DFT results

compound & system & functional & remark & ground-state Bader charge of Cu [e] & Cu Bader charge (core-hole state, incl. hole charge) [e] \\
\hline
bare Cu(111) slab & surface Cu atom (bonded to 9 Cu, and to 2 C of the adsorbate; 0.1 Å above the adsorbate-free surface's top heavy atom; one of 2 alike) beside intact adsorbed C2H2, adsorption density 1.14 nm⁻² & r2SCAN on r2SCAN+rVV10 geometries & - & 0.19 & 0.67 \\
Cu$_2$O(111) (clean surface) & surface Cu atom (bonded to O, and to N of the adsorbate; 0.6 Å below the adsorbate-free surface's top heavy atom) beside intact adsorbed aniline, adsorption density 0.81 nm⁻² & r2SCAN on r2SCAN+rVV10 geometries & another termination may be more stable; the surface is metastable, as it has a lower form; includes a rearrangement of the slab & 0.52 & 1.08 \\